Relaxed structures from a DFT study of Y on Ga's site at the threading screw (c-type) dislocation in GaN (P63mc)

They can include metastable forms and reference structures, such as a clean host or a free molecule. Learned potentials proposed many of the starting structures, and made any amorphous part.

The defect in the dipole's cell (Ga335N336Y, charge -1, net moment 1 μB), relaxed in r2SCAN:
672
Lattice="17.5781 -19.2567 2.5678 20.6375 19.2567 -2.5087 0 0 10.3674" pbc="T T T"
N 15.377 13.297 -1.407
N 16.96 10.534 -1.34
N 23.306 10.565 -1.288
N 24.893 13.335 -1.288
N 20.135 10.549 -1.238
N 18.553 13.301 -1.205
N 21.724 13.322 -1.167
N 20.129 16.077 -0.978
N 23.299 16.093 -1.006
Ga 13.743 8.703 -0.915
Ga 26.502 8.749 -0.849
Ga 15.34 11.455 -0.807
Ga 16.932 8.705 -0.677
Ga 24.916 11.485 -0.718
Ga 15.333 5.953 -0.649
Ga 24.913 5.987 -0.629
Ga 20.125 8.718 -0.583
Ga 23.318 8.73 -0.64
Ga 18.533 11.455 -0.622
Ga 21.725 11.471 -0.592
Ga 16.941 14.195 -0.598
Ga 18.526 5.967 -0.49
Ga 21.717 5.983 -0.479
Ga 20.128 14.211 -0.477
Ga 23.32 14.225 -0.515
N 4.266 3.245 -0.272
Ga 16.935 3.215 -0.309
Ga 23.276 3.251 -0.283
Ga 18.526 16.952 -0.288
Ga 21.71 16.965 -0.252
Ga 20.114 3.228 -0.245
N 32.811 3.233 -0.177
Ga 12.194 0.461 0.025
Ga 15.375 0.467 0.003
Ga 18.554 0.47 0.025
Ga 21.72 0.483 0.046
Ga 24.862 0.509 0.037
N 7.504 3.234 0.05
N 9.265 0.389 0.232
Ga 2.648 2.29 0.203
Ga 17.001 -2.285 0.335
Ga 5.837 2.287 0.339
Ga 34.469 2.278 0.264
Ga 23.373 -2.265 0.407
N 28.238 -3.174 0.488
Ga 13.821 -2.285 0.488
N 9.053 5.955 0.499
N 31.217 5.957 0.515
Ga 26.547 -2.245 0.638
Ga 31.309 2.271 0.632
N 29.54 3.155 0.725
N 10.617 8.708 0.695
Ga 24.973 -5.018 0.795
N 8.948 -3.147 0.778
N 10.738 3.217 0.808
Ga 32.871 5.02 0.787
N 29.656 8.727 0.763
N 7.429 -5.923 0.927
Ga 12.243 -5.025 0.913
Ga 10.633 -2.247 0.941
Ga 9.053 2.385 0.869
Ga 7.396 5.034 0.865
N 12.216 5.948 0.975
N 28.067 5.958 1.021
N 13.786 8.699 1.04
Ga 26.565 -7.778 1.082
N 31.372 -3.172 1.12
Ga 8.984 7.783 1.147
N 26.477 8.733 1.105
N 15.386 11.438 1.146
Ga 10.651 -7.771 1.151
Ga 28.147 -4.996 1.188
N 24.895 11.497 1.237
N 5.817 -3.165 1.311
N 15.361 5.922 1.308
N 24.891 5.953 1.327
N 16.955 8.687 1.276
N 23.305 8.72 1.313
N 18.552 11.455 1.33
Ga 29.735 -7.785 1.443
Ga 9.063 -4.987 1.369
N 13.791 3.139 1.446
Ga 29.69 4.936 1.396
Ga 10.579 5.026 1.391
N 20.129 8.704 1.37
N 21.722 11.477 1.361
N 16.985 14.202 1.355
N 23.311 14.251 1.439
Ga 7.474 -7.769 1.514
N 34.545 -3.2 1.472
Ga 29.722 -2.204 1.522
N 26.513 3.158 1.454
N 18.537 5.934 1.464
N 21.715 5.948 1.475
Ga 12.157 7.79 1.538
N 20.143 14.23 1.476
N 16.956 3.167 1.647
Ga 28.111 7.801 1.588
Ga 13.75 10.54 1.643
Ga 31.322 -5.033 1.667
N 7.167 -0.376 1.656
N 32.925 -0.443 1.75
N 20.132 3.182 1.709
N 23.309 3.188 1.668
Ga 26.518 10.566 1.737
N 18.565 16.982 1.666
N 21.726 16.999 1.702
Ga 5.876 -5.031 1.787
N 1.043 -0.413 1.817
N 4.176 -0.392 1.788
N 28.243 0.398 1.779
Ga 15.338 7.785 1.845
Ga 15.367 13.257 1.824
Ga 7.401 -2.256 1.886
N 36.096 -0.422 1.856
Ga 13.742 5.029 1.875
Ga 26.519 5.046 1.885
Ga 24.923 7.808 1.885
Ga 16.945 10.527 1.89
Ga 23.329 10.559 1.941
Ga 24.929 13.318 1.94
N 12.246 0.289 1.98
N 15.405 0.395 1.959
N 18.576 0.419 1.98
N 21.76 0.426 2.003
N 24.961 0.412 1.997
Ga 28.23 2.344 2
Ga 18.534 7.792 2.01
Ga 21.729 7.805 2.025
Ga 20.137 10.544 1.993
Ga 18.549 13.277 2.026
Ga 32.926 -2.326 2.083
N 29.538 -0.289 2.056
Ga 12.224 2.218 2.059
Ga 16.937 5.043 2.112
Ga 23.325 5.062 2.131
Ga 21.735 13.3 2.062
N 15.432 -16.015 2.229
N 18.636 -16.016 2.211
Ga 4.254 -2.28 2.176
N 34.55 2.344 2.211
N 2.648 2.351 2.157
Ga 20.131 5.053 2.189
Ga 23.329 16.056 2.222
N 17.01 -2.337 2.289
N 20.2 -2.325 2.279
Ga 8.808 0.341 2.303
Ga 15.369 2.287 2.33
Ga 24.934 2.314 2.327
N 5.819 2.379 2.288
Ga 20.139 16.037 2.251
N 13.833 -2.363 2.44
N 23.404 -2.32 2.366
Ga 18.547 2.3 2.419
Ga 21.734 2.31 2.433
N 17.016 -13.282 2.467
N 20.224 -13.278 2.488
N 18.61 -5.07 2.491
N 21.808 -5.061 2.544
N 31.509 2.292 2.462
N 13.799 -13.287 2.607
N 18.614 -10.544 2.592
N 17.011 -7.812 2.628
N 20.213 -7.804 2.616
N 15.416 -5.082 2.589
N 26.642 -2.338 2.615
Ga 34.501 0.448 2.579
Ga 2.613 0.463 2.562
Ga 5.724 0.474 2.572
Ga 31.427 0.473 2.584
Ga 37.673 0.454 2.612
Ga 17.035 -16.97 2.747
N 23.433 -13.284 2.68
N 15.406 -10.551 2.669
N 21.82 -10.541 2.676
Ga 16.996 -0.454 2.714
Ga 20.173 -0.445 2.725
N 32.849 5.097 2.743
N 13.811 -7.818 2.797
N 23.413 -7.797 2.757
N 25.006 -5.047 2.75
Ga 13.84 -0.462 2.76
Ga 23.364 -0.428 2.765
Ga 26.576 -0.42 2.781
N 8.969 2.267 2.824
N 7.426 5.062 2.818
N 12.197 -10.541 2.915
N 25.017 -10.546 2.913
N 12.231 -5.094 2.865
N 10.679 -2.425 2.901
Ga 18.616 -14.218 3.027
N 26.6 -7.795 3.038
Ga 18.61 -3.202 2.99
Ga 21.797 -3.188 3.031
Ga 4.219 3.216 2.955
Ga 15.425 -14.224 3.074
Ga 21.8 -14.217 3.129
N 10.609 -7.774 3.109
N 28.197 -5.061 3.147
Ga 15.439 -3.213 3.074
Ga 10.715 -0.539 3.109
Ga 32.994 3.205 3.088
N 9.03 7.77 3.105
Ga 17.019 -11.47 3.216
Ga 20.206 -11.463 3.225
Ga 17.025 -5.963 3.207
Ga 20.206 -5.95 3.188
Ga 24.998 -3.161 3.208
Ga 15.43 -8.724 3.337
Ga 18.614 -8.712 3.251
Ga 21.797 -8.704 3.321
Ga 23.389 -5.938 3.319
N 9.011 -4.995 3.329
Ga 7.384 3.181 3.262
Ga 13.828 -11.476 3.37
Ga 23.386 -11.464 3.395
N 29.781 -7.797 3.399
Ga 13.851 -5.98 3.388
Ga 12.3 -3.245 3.369
N 10.624 4.972 3.353
N 29.574 4.967 3.414
Ga 24.974 -8.706 3.538
N 7.432 -7.757 3.472
N 29.922 -2.489 3.467
N 12.199 7.755 3.496
N 28.049 7.809 3.542
Ga 12.237 -8.714 3.576
Ga 26.555 -5.946 3.611
N 31.414 -5.093 3.616
N 13.784 10.531 3.599
Ga 10.645 -11.487 3.706
Ga 10.655 -5.941 3.733
N 5.847 -4.983 3.745
Ga 28.187 -3.227 3.714
Ga 8.979 5.93 3.723
Ga 31.249 5.9 3.709
N 26.48 10.572 3.691
N 7.434 -2.174 3.845
N 13.787 4.986 3.833
N 26.422 5.045 3.84
N 15.367 7.765 3.8
N 24.88 7.807 3.839
N 16.96 10.535 3.843
N 15.376 13.299 3.777
Ga 9.062 -8.703 3.919
Ga 28.146 -8.708 3.868
Ga 10.569 8.705 3.922
N 20.136 10.549 3.946
N 23.307 10.564 3.894
N 24.895 13.331 3.894
Ga 29.745 -5.963 4.026
Ga 9.081 -3.171 3.983
N 33.015 -2.317 4.035
N 12.236 2.174 4.003
N 27.935 2.275 3.968
Ga 10.562 3.139 4
N 18.542 7.781 3.962
N 21.713 7.796 3.978
Ga 29.694 8.711 3.993
N 18.553 13.302 3.98
N 21.725 13.321 4.016
N 4.264 -2.234 4.131
Ga 29.734 -0.684 4.087
N 16.952 5.013 4.066
N 20.12 5.029 4.142
N 23.281 5.041 4.084
Ga 7.478 -5.935 4.154
Ga 12.147 5.936 4.202
Ga 28.065 5.988 4.218
N 20.131 16.075 4.206
N 23.301 16.091 4.178
N 15.369 2.245 4.283
N 24.817 2.268 4.272
Ga 13.742 8.704 4.268
Ga 26.505 8.737 4.331
Ga 31.392 -3.301 4.368
N 18.536 2.263 4.371
N 21.692 2.272 4.383
Ga 15.34 11.456 4.377
Ga 5.901 -3.179 4.537
N 31.387 0.303 4.525
N 2.666 0.503 4.514
N 5.861 0.536 4.504
N 34.54 0.476 4.537
Ga 29.487 3.275 4.458
Ga 15.332 5.953 4.535
Ga 16.931 8.706 4.506
Ga 23.316 8.731 4.543
Ga 24.918 11.48 4.464
N 37.706 0.492 4.566
Ga 26.424 3.259 4.647
Ga 24.895 5.994 4.566
Ga 20.125 8.718 4.6
Ga 18.533 11.455 4.562
Ga 21.726 11.471 4.591
Ga 16.94 14.195 4.589
N 17.059 -16.918 4.7
Ga 34.546 -3.255 4.702
N 13.771 -0.512 4.716
N 16.966 -0.493 4.668
N 20.143 -0.484 4.679
N 23.297 -0.48 4.718
N 26.382 -0.483 4.74
Ga 13.732 3.201 4.669
Ga 18.524 5.967 4.693
Ga 21.711 5.981 4.705
Ga 20.129 14.21 4.707
Ga 23.321 14.223 4.669
N 18.592 -3.228 4.944
Ga 7.512 -0.407 4.895
N 4.273 3.246 4.912
Ga 16.935 3.215 4.873
Ga 20.116 3.226 4.935
Ga 23.286 3.241 4.888
Ga 18.528 16.951 4.896
Ga 21.712 16.964 4.933
N 15.419 -14.167 5.03
N 18.618 -14.168 4.981
N 15.388 -3.236 5.03
N 21.796 -3.223 4.988
Ga 32.974 -0.568 4.989
Ga 1.076 -0.463 5.047
Ga 4.27 -0.451 5.023
Ga 28.007 0.502 4.96
N 32.984 3.25 5.015
N 21.811 -14.163 5.082
N 20.209 -5.962 5.142
Ga 36.116 -0.479 5.078
N 10.466 -0.409 5.087
N 17.012 -11.434 5.169
N 20.214 -11.432 5.178
N 18.611 -8.7 5.204
N 17.003 -5.968 5.161
N 25.008 -3.214 5.168
Ga 12.194 0.46 5.209
Ga 15.375 0.466 5.187
Ga 18.554 0.47 5.208
Ga 21.721 0.483 5.23
Ga 24.866 0.515 5.222
N 7.506 3.234 5.233
N 13.806 -11.437 5.324
N 23.414 -11.444 5.349
N 15.405 -8.704 5.29
N 21.816 -8.7 5.275
N 13.793 -5.968 5.344
N 23.416 -5.96 5.275
N 12.165 -3.211 5.332
Ga 18.633 -16.045 5.439
N 9.266 0.389 5.416
Ga 31.429 2.155 5.412
Ga 2.659 2.289 5.387
Ga 15.476 -16.055 5.453
N 12.194 -8.711 5.533
N 25.015 -8.712 5.495
Ga 17 -2.286 5.518
Ga 20.186 -2.279 5.506
Ga 5.841 2.287 5.523
Ga 34.548 2.259 5.466
N 26.616 -5.952 5.57
Ga 23.374 -2.263 5.589
Ga 17.019 -13.298 5.697
Ga 20.202 -13.291 5.718
N 10.592 -11.485 5.664
N 10.589 -5.94 5.693
Ga 18.607 -5.036 5.721
N 28.238 -3.163 5.674
Ga 13.821 -2.287 5.672
N 9.053 5.956 5.682
N 31.193 5.954 5.678
Ga 13.827 -13.304 5.84
Ga 18.61 -10.542 5.822
N 28.194 -8.724 5.826
Ga 20.204 -7.786 5.846
Ga 15.422 -5.043 5.819
Ga 21.794 -5.027 5.773
Ga 26.554 -2.223 5.82
Ga 23.382 -13.297 5.906
Ga 15.423 -10.55 5.899
Ga 21.795 -10.539 5.905
N 9.016 -8.705 5.877
Ga 17.017 -7.793 5.858
N 10.617 8.71 5.879
Ga 13.828 -7.8 6.026
Ga 23.389 -7.781 5.986
N 29.784 -5.95 5.984
Ga 24.976 -5.011 5.977
N 8.948 -3.15 5.962
N 10.739 3.218 5.991
Ga 7.397 5.035 6.048
Ga 32.864 5.004 5.968
N 29.645 8.734 5.952
Ga 12.229 -10.563 6.135
Ga 24.979 -10.547 6.141
N 7.43 -5.928 6.111
Ga 12.241 -5.029 6.097
Ga 10.633 -2.248 6.125
Ga 9.053 2.384 6.053
N 12.215 5.949 6.158
N 27.956 6.057 6.166
N 13.784 8.702 6.224
Ga 10.647 -7.778 6.335
Ga 26.565 -7.775 6.265
N 31.373 -3.165 6.303
Ga 8.984 7.784 6.331
N 26.445 8.77 6.284
N 15.383 11.445 6.33
Ga 28.146 -4.989 6.373
N 29.171 3.364 6.383
N 24.883 11.512 6.419
N 5.819 -3.167 6.495
N 15.358 5.924 6.491
N 24.856 5.976 6.52
N 16.951 8.691 6.46
N 23.29 8.732 6.496
N 18.546 11.464 6.515
N 21.715 11.485 6.544
N 16.974 14.223 6.542
Ga 29.734 -7.782 6.626
Ga 9.063 -4.99 6.552
N 13.788 3.139 6.63
N 26.27 3.206 6.596
Ga 10.579 5.027 6.575
Ga 29.607 5.194 6.634
N 18.53 5.938 6.648
N 20.122 8.711 6.553
N 23.305 14.258 6.623
Ga 7.475 -7.774 6.698
N 34.543 -3.199 6.659
Ga 29.724 -2.195 6.711
N 21.696 5.957 6.659
Ga 12.157 7.792 6.721
N 20.136 14.237 6.66
Ga 31.322 -5.03 6.849
N 7.168 -0.377 6.839
N 16.947 3.169 6.83
N 23.241 3.193 6.844
Ga 28.069 7.859 6.786
Ga 13.749 10.543 6.827
N 18.553 16.995 6.85
N 32.952 -0.452 6.947
N 28.173 0.334 6.91
N 20.107 3.185 6.89
Ga 26.505 10.59 6.924
N 21.718 17.004 6.887
Ga 5.877 -5.033 6.971
N 1.046 -0.414 7.001
N 4.178 -0.393 6.972
N 36.105 -0.425 7.036
Ga 15.336 7.787 7.028
Ga 15.362 13.265 7.008
Ga 7.401 -2.257 7.07
N 15.402 0.395 7.143
Ga 13.741 5.03 7.059
Ga 26.481 5.071 7.076
Ga 24.906 7.826 7.072
Ga 16.941 10.532 7.074
Ga 23.322 10.568 7.125
Ga 24.922 13.328 7.124
N 29.499 -0.269 7.242
N 12.245 0.289 7.164
N 18.571 0.418 7.164
N 21.749 0.426 7.188
N 24.945 0.419 7.192
Ga 12.221 2.218 7.242
Ga 27.799 2.246 7.157
Ga 18.53 7.795 7.193
Ga 21.72 7.812 7.209
Ga 20.131 10.55 7.176
Ga 18.539 13.289 7.209
Ga 21.729 13.306 7.247
Ga 32.922 -2.331 7.288
N 31.534 2.306 7.337
N 2.651 2.351 7.342
Ga 16.932 5.044 7.296
Ga 23.3 5.067 7.312
N 15.478 -16.018 7.408
N 18.655 -16.014 7.393
Ga 4.255 -2.281 7.36
N 34.572 2.327 7.419
Ga 20.12 5.056 7.373
Ga 20.128 16.046 7.435
Ga 23.323 16.061 7.406
N 17.008 -2.338 7.473
N 20.197 -2.328 7.462
N 23.398 -2.326 7.548
Ga 8.807 0.34 7.486
Ga 15.363 2.288 7.513
N 5.821 2.378 7.472
N 13.832 -2.363 7.623
Ga 18.533 2.3 7.603
Ga 21.693 2.309 7.619
Ga 24.817 2.317 7.556
N 17.018 -13.28 7.651
N 20.227 -13.277 7.672
N 18.609 -5.071 7.675
N 21.806 -5.063 7.727
Ga 2.615 0.462 7.746
Ga 31.419 0.498 7.654
N 13.796 -13.281 7.797
N 18.615 -10.544 7.776
N 17.01 -7.812 7.811
N 20.213 -7.805 7.799
N 15.415 -5.082 7.772
N 26.628 -2.345 7.799
Ga 34.514 0.432 7.779
Ga 5.725 0.473 7.756
Ga 37.676 0.452 7.798
Ga 17.064 -16.973 7.931
N 23.434 -13.283 7.863
N 15.407 -10.549 7.853
N 21.82 -10.541 7.859
N 23.412 -7.798 7.94
N 25.003 -5.052 7.932
Ga 13.838 -0.462 7.944
Ga 16.993 -0.455 7.897
Ga 20.165 -0.448 7.91
Ga 23.348 -0.438 7.948
N 32.859 5.084 7.928
N 13.811 -7.818 7.979
N 12.23 -5.093 8.049
Ga 26.552 -0.435 7.996
N 8.969 2.267 8.008
N 7.427 5.061 8.002
N 12.196 -10.539 8.092
N 25.018 -10.545 8.097
N 10.678 -2.424 8.085
Ga 4.221 3.215 8.139
Ga 18.619 -14.217 8.21
N 26.6 -7.792 8.221
Ga 18.608 -3.203 8.174
Ga 21.793 -3.191 8.216
Ga 32.978 3.164 8.209
Ga 15.426 -14.225 8.252
Ga 21.802 -14.216 8.312
N 10.607 -7.772 8.292
N 28.198 -5.053 8.331
Ga 15.438 -3.213 8.258
Ga 10.714 -0.538 8.293
N 9.031 7.769 8.289
Ga 17.02 -11.47 8.399
Ga 20.206 -11.462 8.409
Ga 18.614 -8.712 8.434
Ga 17.024 -5.963 8.39
Ga 20.205 -5.952 8.371
Ga 24.991 -3.17 8.393
Ga 7.385 3.181 8.446
Ga 15.43 -8.723 8.52
Ga 21.797 -8.704 8.504
Ga 23.387 -5.941 8.502
N 9.01 -4.993 8.513
N 10.625 4.972 8.536
N 29.641 5.255 8.546
Ga 13.829 -11.474 8.553
Ga 23.387 -11.463 8.578
N 29.78 -7.794 8.583
Ga 13.851 -5.979 8.57
Ga 12.3 -3.245 8.553
Ga 24.974 -8.705 8.721
N 7.428 -7.751 8.655
N 29.919 -2.455 8.655
N 12.199 7.754 8.68
N 28.038 7.841 8.74
Ga 12.238 -8.71 8.756
Ga 26.556 -5.943 8.794
N 31.409 -5.081 8.799
Y 29.846 3.063 8.769
N 13.785 10.529 8.783
Ga 10.65 -11.471 8.876
Ga 10.654 -5.938 8.917
N 5.844 -4.979 8.929
Ga 28.188 -3.216 8.897
Ga 8.979 5.929 8.907
Ga 31.32 6.011 8.918
N 26.474 10.585 8.878
N 7.433 -2.172 9.029
N 13.788 4.986 9.016
N 26.462 5.046 9.035
N 15.368 7.765 8.984
N 24.882 7.81 9.026
Ga 9.06 -8.694 9.104
Ga 28.147 -8.707 9.052
N 27.787 2.155 9.076
N 18.542 7.781 9.146
Ga 10.569 8.704 9.106
Ga 29.744 -5.959 9.21
Ga 9.08 -3.169 9.167
N 32.981 -2.267 9.237
N 12.237 2.174 9.187
Ga 10.563 3.139 9.184
N 21.713 7.798 9.162
Ga 29.7 8.725 9.172
Ga 7.477 -5.93 9.339
N 4.26 -2.232 9.315
Ga 29.716 -0.635 9.267
N 16.954 5.013 9.25
N 20.123 5.03 9.326
N 23.287 5.045 9.265
Ga 12.148 5.935 9.386
Ga 28.102 6.008 9.432
N 15.369 2.246 9.467
N 24.81 2.288 9.502
Ga 31.379 -3.289 9.554
N 31.314 0.497 9.644
N 18.535 2.264 9.556
N 21.688 2.275 9.571
Ga 5.898 -3.176 9.721
N 2.658 0.504 9.699
N 5.858 0.536 9.688
N 34.507 0.489 9.732
N 37.687 0.494 9.752
N 17.066 -16.92 9.886
Ga 34.523 -3.224 9.887
N 13.771 -0.511 9.899
N 16.966 -0.492 9.852
N 20.142 -0.485 9.863
N 23.293 -0.484 9.899
Ga 13.732 3.201 9.853
Ga 26.47 3.24 9.865
N 26.376 -0.515 9.955
N 18.592 -3.228 10.128
Ga 7.51 -0.406 10.08
N 15.427 -14.17 10.209
N 18.622 -14.169 10.165
N 15.389 -3.233 10.213
N 21.794 -3.224 10.172
Ga 1.064 -0.458 10.231
Ga 32.878 -0.47 10.158
Ga 4.264 -0.449 10.207
Ga 27.973 0.514 10.186
N 21.813 -14.163 10.266
N 17.004 -5.966 10.344
N 20.209 -5.963 10.325
Ga 36.089 -0.468 10.268
N 10.465 -0.407 10.271
N 17.016 -11.435 10.352
N 20.216 -11.433 10.362
N 18.612 -8.7 10.388
N 25 -3.228 10.353
N 13.813 -11.436 10.508
N 23.415 -11.445 10.533
N 15.408 -8.702 10.474
N 21.815 -8.702 10.458
N 13.797 -5.959 10.526
N 23.413 -5.965 10.458
N 12.165 -3.208 10.516
Ga 15.486 -16.053 10.646
Ga 18.637 -16.046 10.625
N 12.206 -8.686 10.712
N 25.015 -8.714 10.678
Ga 20.186 -2.279 10.691
N 10.631 -11.413 10.833
N 26.615 -5.956 10.753
Ga 17.024 -13.298 10.879
Ga 20.204 -13.292 10.901
N 10.59 -5.933 10.876
Ga 18.608 -5.035 10.905
Ga 13.839 -13.308 11.014
Ga 18.612 -10.542 11.006
N 28.194 -8.725 11.009
Ga 17.019 -7.792 11.042
Ga 20.204 -7.786 11.03
Ga 15.425 -5.038 11.003
Ga 21.794 -5.028 10.956
Ga 23.383 -13.298 11.09
Ga 15.429 -10.549 11.082
Ga 21.796 -10.539 11.089
N 9.017 -8.69 11.059
Ga 13.838 -7.787 11.21
Ga 23.389 -7.784 11.17
N 29.786 -5.954 11.167
Ga 12.257 -10.526 11.324
Ga 24.979 -10.549 11.325
